First-principles data

crystal; case; method; remark; result
reaction SiCl* → Cl* + Si* on Ni-terminated δ-Ni2Si(100) (axes b < a < c) precovered with 15.3 Si per nm²; slab area 1.05 × 10⁻¹⁴ cm² per cell; RPBE//rev-vdW-DF2; "the barrier may be too high, as the path starts above the reactants' lowest state; the clean surface's value is doubtful"; energy of the transition state less that on the clean surface, both relative to the gas 1.34 eV
the transition state of the gas-phase protolysis HfCl4 + PH3 → Hf(PH2)Cl3 + HCl; singlet path; ωB97X-D3(BJ); -; "magnitude of the imaginary frequency 542 cm-1; total Hirshfeld charge on the first reactant's atoms -0.05 e"